DFT results

| Formula | Symmetry | Case | Functional | Remark | Result |
|---|---|---|---|---|---|
| Zr substituting on the Al site at the (211) twin interface in the θ phase CuAl2 | - | solute on the Al site 3.3 Å away from the interface plane, boundary area of 0.74 nm² per solute atom | r²SCAN | not checked against measurements | segregation energy relative to a substitutional site in bulk CuAl2 (negative = favorable segregation) 0.06 eV |
| cubic yttrium oxide | #206 | oxygen–oxygen complex (O_i–O_i), charge +1, spin 1/2, about C1 symmetry, nucleus: O with 4 Y at 2.27 to 2.32 Å, 2.68 Å from the atom with the most spin | HSE06 | - | ¹⁷O principal hyperfine coupling constant (smallest in magnitude) 1.75 MHz; intermediate-magnitude principal value of the ¹⁷O hyperfine tensor 2.07 MHz; ¹⁷O A-tensor eigenvalue of largest magnitude -12.7 MHz; core contribution to the ¹⁷O Fermi contact term 3.87 MHz |
| gallium nitride (GaN) | - | cadmium–cadmium complex (Cd_Ga–Cd_Ga), charge -1, spin 1/2, about Cs symmetry, nucleus: Ga with 4 N at 1.92 to 1.96 Å, 5.04 Å from the atom with the most spin, mean of 2 alike | PBEsol on HSE06 geometries | - | nuclear quadrupole coupling constant (NQCC) of gallium-69 -6.83 MHz; spin density integrated over the atom's Voronoi cell 0.002 electrons |
| sinoite (disilicon dinitride oxide) | - | oxygen–nitrogen complex (O_N–N_O), charge -1, spin 1/2, about C1 symmetry, nucleus: O with 2 Si at 1.62 Å, 3.5 Å from the atom with the most spin | DD-PBE0 on HSE06 geometries | this charge is never the stable one | ¹⁷O isotropic hyperfine coupling constant -7.38 MHz; A_dip(¹⁷O) (A∥ = A_iso + 2A_dip) -1.44 MHz; ¹⁷O C_Q -5.50 MHz; spin density integrated over the atom's Voronoi cell 0.037 electrons |